Calculated properties

BiZrTaO6 (P-31c) / DFT (r2SCAN) / root-mean-square displacement of Bi along one axis at 0 K 0.036 angstrom / root-mean-square displacement of Zr along one axis at 0 K 0.036 angstrom / root-mean-square displacement of Ta along one axis at 0 K 0.030 angstrom / root-mean-square displacement of O along one axis at 0 K 0.058 angstrom
Ti2GaC MAX phase (P6_3/mmc) / DFT (r2SCAN) / root-mean-square displacement of Ti along one axis at 0 K 0.037 angstrom / root-mean-square displacement of Ga along one axis at 0 K 0.046 angstrom / root-mean-square displacement of C along one axis at 0 K 0.051 angstrom
ZnNi2F6 (P4_2/mnm) / r²SCAN+U / root-mean-square displacement of Zn along one axis at 0 K 0.041 angstrom / root-mean-square displacement of Ni along one axis at 0 K 0.040 angstrom / root-mean-square displacement of F along one axis at 0 K 0.061 angstrom
Zn2BeO3 (Imm2) / DFT (r2SCAN) / root-mean-square displacement of Zn along one axis at 0 K 0.041 angstrom / root-mean-square displacement of Be along one axis at 0 K 0.060 angstrom / root-mean-square displacement of O along one axis at 0 K 0.051 angstrom
BaSrAs4 (Pm) / r²SCAN+rVV10 / root-mean-square displacement of Ba along one axis at 0 K 0.039 angstrom / root-mean-square displacement of Sr along one axis at 0 K 0.044 angstrom / root-mean-square displacement of As along one axis at 0 K 0.046 angstrom
BaPtSi (P2_13) / DFT (r2SCAN) / root-mean-square displacement of Ba along one axis at 0 K 0.039 angstrom / root-mean-square displacement of Pt along one axis at 0 K 0.032 angstrom / root-mean-square displacement of Si along one axis at 0 K 0.050 angstrom
ferroelectric CsH2PO4 / DFT (r2SCAN) / root-mean-square displacement of Cs along one axis at 0 K 0.051 angstrom / root-mean-square displacement of H along one axis at 0 K 0.126 angstrom / root-mean-square displacement of P along one axis at 0 K 0.052 angstrom / root-mean-square displacement of O along one axis at 0 K 0.077 angstrom
Li4TiO4 (Cmcm) / DFT (r2SCAN) / root-mean-square displacement of Li along one axis at 0 K 0.080 angstrom / root-mean-square displacement of Ti along one axis at 0 K 0.039 angstrom / root-mean-square displacement of O along one axis at 0 K 0.058 angstrom